Calculated properties

## indium monotelluride (C2/m)
PBEsol+D3(BJ) results
hole effective mass (harmonic mean over directions): 0.258 m_0
experiment: InTe (tetragonal, I4/mcm): hole mass = 0.26 m_e